{"compound": "aqueous etch step in which OH⁻ breaks the Si-O bond of the Hf-silicate cluster SiF3-OHf(OH)3", "system": "with 3 extra explicit water molecules and 1 M etchant, via an associative route", "method": "LC-ωPBE-D3(BJ)/SMD//B3LYP-D4", "remark": "this method missed its lab check; includes the metal's uptake of water; the metal may hold too few waters; forms with a further bridge, which can be much lower, were left out", "ΔG(INT3, adduct) vs. separated reactants at 25 °C [kJ mol⁻¹]": -91.0, "G(TS4) − G(separated reactants) for Si-O cleavage at 25 °C [kJ mol⁻¹]": -54.2, "relative free energy of the product complex (PC) at 25 °C, with the sum of the isolated reactants set to zero [kJ mol⁻¹]": -83.7}
{"compound": "the aqueous cleavage of the Si-O bond of Si(OH)F2-OSiH3 (a cluster model of SiO2) by HF", "system": "1 further explicit water, etchant at 1 mol/L, associative path", "method": "r²SCAN-D4/SMD//B3LYP-D4", "remark": "this method missed its lab check", "ΔG(INT3, adduct) vs. separated reactants at 25 °C [kJ mol⁻¹]": 23.0, "relative free energy of the product complex (PC) at 25 °C, with the sum of the isolated reactants set to zero [kJ mol⁻¹]": 16.1}
{"compound": "Si-N bond breaking by F⁻(aq) in SiCN modeled as a Si(OH)3-N(CH3)SiH3 cluster", "system": "with 3 extra explicit water molecules and 1 M etchant, via an associative route", "method": "PBE0-D3(BJ)/SMD//B3LYP-D4", "remark": "this method missed its lab check", "ΔG(INT3, adduct) vs. separated reactants at 25 °C [kJ mol⁻¹]": 39.5, "G(TS4) − G(separated reactants) for Si-N cleavage at 25 °C [kJ mol⁻¹]": 43.8, "relative free energy of the product complex (PC) at 25 °C, with the sum of the isolated reactants set to zero [kJ mol⁻¹]": -12.1}
{"compound": "Zr–O bond cleavage in Zr(OH)3-OZr(OH)3 (a cluster model of ZrO2) by H3PO4 in aqueous solution", "system": "2 additional explicit H₂O, etchant at 1 mol L⁻¹, path starting with binding of the new group at the metal center", "method": "r²SCAN-D4/SMD//B3LYP-D4", "remark": "this method missed its lab check; includes the metal's uptake of water; the metal may hold too few waters; forms with a further bridge, which can be much lower, were left out", "ΔG(separated reactants → Int3, 25 °C) with the bond unbroken and a new metal-bound group other than H₂O [kJ mol⁻¹]": -131.9, "G(TS4) − G(separated reactants) for Zr-O cleavage at 25 °C [kJ mol⁻¹]": -88.2, "relative free energy of the product complex (PC) at 25 °C, with the sum of the isolated reactants set to zero [kJ mol⁻¹]": -91.2}
{"compound": "attack of HF2⁻(aq) that breaks the Sc–O bond of Sc(OH)2(H2O)-OSi(OH)3 (a cluster representing scandium silicate)", "system": "3 additional explicit H₂O, etchant at 1 mol L⁻¹, path starting with binding of the new group at the metal center", "method": "r²SCAN-D4/SMD//B3LYP-D4", "remark": "this method missed its lab check; includes the metal's uptake of water; the metal may hold too few waters; forms with a further bridge, which can be much lower, were left out", "ΔG(separated reactants → Int3, 25 °C) with the bond unbroken and a new metal-bound group other than H₂O [kJ mol⁻¹]": -100.5, "G(TS4) − G(separated reactants) for Sc-O cleavage at 25 °C [kJ mol⁻¹]": -79.5, "relative free energy of the product complex (PC) at 25 °C, with the sum of the isolated reactants set to zero [kJ mol⁻¹]": -103.7}
{"compound": "aqueous cleavage of the Sn-O bond of Sn(CH3)(OH)2-OSn(OH)2CH3 (a cluster model of a tin-oxo resist) by HF2⁻ with NH4⁺", "system": "3 additional explicit water molecules, 1 M preassociated etchant, incoming ligand binds to the metal first", "method": "ωB97M-V/C-PCM//B3LYP-D4", "remark": "this method missed its lab check; includes the metal's uptake of water; the metal may hold too few waters; forms with a further bridge, which can be much lower, were left out", "ΔG(separated reactants → Int3, 25 °C) with the bond unbroken and a new metal-bound group other than H₂O [kJ mol⁻¹]": -89.1, "G(TS4) − G(separated reactants) for Sn-O cleavage at 25 °C [kJ mol⁻¹]": -55.3, "relative free energy of the product complex (PC) at 25 °C, with the sum of the isolated reactants set to zero [kJ mol⁻¹]": -64.8}
{"compound": "reaction in water of the H2F3⁻ anion with the silicon nitride model compound Si(NHSiH3)F2-NHSiH3 to break the Si–N bond", "system": "with 3 extra explicit water molecules and 1 M etchant, via an associative route", "method": "ωB97M-V/C-PCM//B3LYP-D4", "remark": "this method missed its lab check", "ΔG(INT3, adduct) vs. separated reactants at 25 °C [kJ mol⁻¹]": -19.6, "free energy ΔG of the fourth reaction intermediate referenced to infinitely separated reactants (adduct, 25 °C) [kJ mol⁻¹]": -60.7, "relative free energy of the product complex (PC) at 25 °C, with the sum of the isolated reactants set to zero [kJ mol⁻¹]": -91.9}
{"compound": "aqueous-phase oxidation of the Ge-Ge bond of Ge(OH)3-GeH3 (Ge cluster model) by PAA + HF", "system": "nonconcerted oxidation, 3 additional explicit H₂O, 1 M preformed etchant complex", "method": "r²SCAN-D4/SMD//B3LYP-D4", "remark": "this method missed its lab check", "ΔG(INT3, adduct) vs. separated reactants at 25 °C [kJ mol⁻¹]": 39.8, "Gibbs energy of the fourth transition state relative to the separated reactants (Ge-O forms, Ge-Ge breaks, O-O breaks and H transfer, 25 °C) [kJ/mol]": 45.9, "relative free energy of the product complex (PC) at 25 °C, with the sum of the isolated reactants set to zero [kJ mol⁻¹]": -358.2}